Simulation summary

the gas-phase dissociation TiCl3(dmp) → TiCl2(dmp) + Cl, dmp: 3-dimethylaminopropyl; B2GP-PLYP-D3(BJ)//ωB97X-D3(BJ) (remark: not checked against measurements); bond dissociation energy at 0 K 3.77 eV
gas-phase dissociation Zn(dmp)2 → Zn(dmp) + dmp, dmp: 3-dimethylaminopropyl; PBE0-D3(BJ)//ωB97X-D3(BJ) (remark: not checked against measurements); bond dissociation energy at 0 K 3.18 eV
gas-phase dissociation CoCp(C4H6) → CoCp + 1,3-C4H6, ligand: butadiene; r²SCAN-D4//ωB97X-D3(BJ) (remark: not checked against measurements); bond dissociation energy at 0 K 3.14 eV
the gas-phase dissociation TaO(OH)(OtBu)2 → Ta(OH)(OtBu)2 + O; ωB97M-V//ωB97X-D3(BJ) (remark: not checked against measurements); bond dissociation energy at 0 K 7.85 eV
gas-phase dissociation RuH(hfac)(CO)2 → RuH(CO)2 + hfac, hfac: hexafluoroacetylacetonato; r²SCAN-D4//ωB97X-D3(BJ) (remark: not checked against measurements); bond dissociation energy at 0 K 4.91 eV
gas-phase dissociation Si(GeH3)(NMe2)3 → Si(NMe2)3 + GeH3; r²SCAN-D4//ωB97X-D3(BJ) (remark: not checked against measurements); bond dissociation energy at 0 K 2.97 eV
gas-phase dissociation SbCl2(NHtBu) → SbCl2 + NHtBu; ωB97M-V//ωB97X-D3(BJ) (remark: not checked against measurements); bond dissociation energy at 0 K 2.69 eV
gas-phase dissociation Co(vtms)(CO)2(NO) → Co(vtms)(CO)(NO) + CO, vtms: vinyltrimethylsilane; PBE0-D3(BJ)//ωB97X-D3(BJ) (remark: not checked against measurements); bond dissociation energy at 0 K 1.01 eV
gas-phase dissociation NbHEt4 → NbEt4 + H; PBE0-D3(BJ)//ωB97X-D3(BJ) (remark: not checked against measurements); bond dissociation energy at 0 K 2.24 eV
the gas-phase dissociation Mo(CO)5(NMe3) → Mo(CO)5 + NMe3; PBE0-D3(BJ)//ωB97X-D3(BJ) (remark: not checked against measurements); bond dissociation energy at 0 K 1.30 eV
the gas-phase dissociation YCp2(SH) → YCp(SH) + Cp; B2GP-PLYP-D3(BJ)//ωB97X-D3(BJ) (remark: not checked against measurements); bond dissociation energy at 0 K 4.81 eV
the gas-phase dissociation HfCp(NH2)2 → Hf(NH2)2 + Cp; CCSD(T)//ωB97X-D3(BJ) (remark: not checked against measurements; the spin-orbit correction may lower a closed shell slightly too much); bond dissociation energy at 0 K 4.20 eV
gas-phase dissociation Ti(OMe)4(SMe2) → Ti(OMe)3(SMe2) + OCH3; r²SCAN-D4//ωB97X-D3(BJ) (remark: not checked against measurements); bond dissociation energy at 0 K 4.07 eV
gas-phase dissociation CoFCl(tmeda) → CoF(tmeda) + Cl, tmeda: tetramethylethylenediamine; r²SCAN-D4//ωB97X-D3(BJ) (remark: not checked against measurements); bond dissociation energy at 0 K 4.43 eV
the gas-phase dissociation NbCl5(NCMe) → NbCl4(NCMe) + Cl, NCMe: acetonitrile; B2GP-PLYP-D3(BJ)//ωB97X-D3(BJ) (remark: not checked against measurements); bond dissociation energy at 0 K 2.99 eV
BCl3·py(g) → BCl3(g) + py(g), py: pyridine; CCSD(T)//ωB97X-D3(BJ) (remark: not checked against measurements); bond dissociation energy at 0 K 1.18 eV
dissociation of gaseous Co(CF3)(CO)4 into Co(CF3)(CO)3 and CO; PBE0-D3(BJ)//ωB97X-D3(BJ) (remark: not checked against measurements; a ground state's spin is unsure); bond dissociation energy at 0 K 1.36 eV
dissociation of gaseous Cr(C2H4)(CO)5 into Cr(C2H4)(CO)4 and CO; r²SCAN-D4//ωB97X-D3(BJ) (remark: not checked against measurements); bond dissociation energy at 0 K 1.59 eV
gas-phase dissociation Co(acac)(CO) → Co(acac) + CO, acac: acetylacetonato; r²SCAN-D4//ωB97X-D3(BJ) (remark: not checked against measurements); bond dissociation energy at 0 K 2.34 eV
gas-phase dissociation Co(vtms)(CO)(NO) → Co(vtms)(NO) + CO, vtms: vinyltrimethylsilane; ωB97M-V//ωB97X-D3(BJ) (remark: not checked against measurements; far from the other functionals; spin-contaminated); bond dissociation energy at 0 K 1.12 eV
gas-phase dissociation CrCp(CO)2(NO) → CrCp(CO)(NO) + CO; r²SCAN-D4//ωB97X-D3(BJ) (remark: not checked against measurements; the double hybrid and the other functionals disagree); bond dissociation energy at 0 K 2.07 eV
gas-phase dissociation Sc(OH)(OiPr)2 → Sc(OH)(OiPr) + OiPr; PBE0-D3(BJ)//ωB97X-D3(BJ) (remark: not checked against measurements); bond dissociation energy at 0 K 4.77 eV
dissociation of gaseous ScCl2(NiPr2) into ScCl2 and NiPr2; PBE0-D3(BJ)//ωB97X-D3(BJ) (remark: not checked against measurements); bond dissociation energy at 0 K 4.01 eV
the gas-phase dissociation Mn(SiH3)(CO)4 → Mn(CO)4 + SiH3; PBE0-D3(BJ)//ωB97X-D3(BJ) (remark: not checked against measurements; a ground state's spin is unsure); bond dissociation energy at 0 K 2.41 eV
gas-phase dissociation NbPhCl4 → NbCl4 + Ph; ωB97M-V//ωB97X-D3(BJ) (remark: not checked against measurements); bond dissociation energy at 0 K 2.00 eV
gas-phase fragmentation ZrCl3(hmds) → ZrCl3 + hmds, hmds: bis(trimethylsilyl)amido; r²SCAN-D4//ωB97X-D3(BJ) (remark: not checked against measurements); bond dissociation energy at 0 K 4.43 eV
gas-phase dissociation Nb(iPr)Cl4 → Nb(iPr)Cl3 + Cl; B2GP-PLYP-D3(BJ)//ωB97X-D3(BJ) (remark: not checked against measurements); bond dissociation energy at 0 K 3.26 eV
dissociation of hexafluoroacetylacetonate from SiCl3(hfac) in the gas phase, hfac: hexafluoroacetylacetonato; PBE0-D3(BJ)//ωB97X-D3(BJ) (remark: not checked against measurements); bond dissociation energy at 0 K 3.99 eV
gas-phase dissociation MnCp(CO)(NCMe) → MnCp(NCMe) + CO, NCMe: acetonitrile; PBE0-D3(BJ)//ωB97X-D3(BJ) (remark: not checked against measurements; a ground state's spin is unsure); bond dissociation energy at 0 K 0.29 eV
gas-phase dissociation MgCp2(NH3) → MgCp(NH3) + Cp; B2GP-PLYP-D3(BJ)//ωB97X-D3(BJ) (remark: not checked against measurements); bond dissociation energy at 0 K 3.43 eV
gas-phase dissociation Hf(GeH3)(NMe2)3 → Hf(NMe2)3 + GeH3; ωB97M-V//ωB97X-D3(BJ) (remark: not checked against measurements); bond dissociation energy at 0 K 3.19 eV
the gas-phase dissociation Pt(CO)3(PMe3) → Pt(CO)2(PMe3) + CO; PBE0-D3(BJ)//ωB97X-D3(BJ) (remark: not checked against measurements); bond dissociation energy at 0 K 0.91 eV